Q: What does r2SCAN+rVV10 give for a free-standing (110) film of 8 cation layers cut from monoclinic (P21/c) ZrO2 (with 1 × (3 O replaced by 2 N) on each face per 39 Å² cell) (remark: not checked against measurements)?
A: The surface stress along the cell's 5.29 Å edge (positive if tensile) is -1.53 N/m, the surface stress perpendicular to the cell's 5.29 Å edge (positive if tensile) is 3.27 N/m and the magnitude of the shear surface stress along the cell's 5.29 Å edge is 0.46 N/m.